According to DFT (r2SCAN), amorphous Ni$_{50}$Zr$_{50}$ with one Zr atom replaced by Na (mean value over the sites sampled) (remark: a learned potential made the glass) has a Bader charge of Na of 0.72 e, a Bader volume of Na of 7.8 Å³, a magnetic moment of Na of 0 μB and a distance from Na to its nearest atom of 2.67 Å.